Computed values

Pd2B on F-terminated diamond(001) was studied in DFT-r2SCAN, where its interface energy equals -2.80 J/m². HfPd3 on InAlP2(110) was studied in DFT-r2SCAN, where its interface energy equals 0.96 J/m². Within DFT-r2SCAN, the vanadium diboride/4H-SiC(0001) interface is found to have an interface energy of 1.36 J/m². Within DFT-r2SCAN, the YGa2/zinc selenide (001) interface is found to have an interface energy of -0.32 J/m². Within DFT-r2SCAN, Zr on ZnO(10-10) is found to have an interface energy of -6.66 J/m². the Zr2Pd/3C-SiC(100) interface was studied in DFT-r2SCAN, where its interface energy equals 1.33 J/m². the Ag3Sb/cadmium sulfide (0001) interface was studied in DFT-r2SCAN, where its interface energy equals 0.49 J/m². the Mg2Y/silicon(111) interface was studied in DFT-r2SCAN, where its interface energy equals -0.17 J/m². the HfIr3/AlGaN2(0001) interface was studied in DFT-r2SCAN, where its interface energy equals 1.91 J/m². the tungsten mononitride/4H-SiC(000-1) interface was studied in DFT-r2SCAN, where its interface energy equals -0.66 J/m². Within DFT-r2SCAN, the titanium disilicide/silicon(100) interface, with interfacial Ge is found to have an interface energy of 1.54 J/m². Within DFT-r2SCAN, Au on ZnS(110) is found to have an interface energy of 1.05 J/m². Within DFT-r2SCAN, the ScGa2/germanium(110) interface is found to have an interface energy of 0.56 J/m². Within DFT-r2SCAN, HfAl3 on InGaAs2(001) is found to have an interface energy of 0.82 J/m². Within DFT-r2SCAN, YTe on AlGaN2(0001) is found to have an interface energy of 0.17 J/m². Within DFT-r2SCAN, Hf2Ga3 on α-Ga2O3(11-20) is found to have an interface energy of -1.23 J/m². Within DFT-r2SCAN, the Zr3Au/β-Ga2O3(100) interface is found to have an interface energy of -3.95 J/m². the Lu3Si5/zinc sulfide (110) interface was studied in DFT-r2SCAN, where its interface energy equals -0.41 J/m². Within DFT-r2SCAN, Rh on ZnO(0001) is found to have an interface energy of 2.00 J/m². the Sc5Si3/silicon(100) interface, with interfacial Ge was studied in DFT-r2SCAN, where its interface energy equals 0.79 J/m². Within DFT-r2SCAN, the bismuth/germanium(100) interface is found to have an interface energy of 0.49 J/m². Within DFT-r2SCAN, the cadmium/AlGaN2(000-1) interface is found to have an interface energy of 1.65 J/m². Within DFT-r2SCAN, the tin triphosphide/aluminum nitride (10-10) interface is found to have an interface energy of 1.85 J/m². ScCu2Ga on CdZnTe2(001) was studied in DFT-r2SCAN, where its interface energy equals -0.01 J/m². Within DFT-r2SCAN, the nitinol/zinc sulfide (110) interface is found to have an interface energy of -0.02 J/m². Within DFT-r2SCAN, the Ti2AlN/SiGe(110) interface is found to have an interface energy of -0.11 J/m². Within DFT-r2SCAN, the purple plague/In2AsP(001) interface is found to have an interface energy of 0.70 J/m². Within DFT-r2SCAN, LaTe on 4H-SiC(000-1) is found to have an interface energy of 2.01 J/m². the ruthenium dioxide/β-Ga2O3(-201) interface was studied in DFT-r2SCAN, where its interface energy equals 1.40 J/m².